[PBEsol] Sr2Ag4SbAs3 (P-4m2, no. 115), neutral point defect Sb_i, 30-atom cell, from the pure elements: energy of formation = 1.93 eV
[r2SCAN] CoPd2Ni (R3m): net spin moment = 0.87 μ_B/atom
[PBEsol] MnFeHfSi2 (I-4m2, no. 119), (100) surface, 5.5 Å film: net spin moment = 0.54 μ_B/atom
[PBEsol] K2HOBr (P21/m), (010) surface, 8.4 Å film: E_surf = 0.26 J m⁻²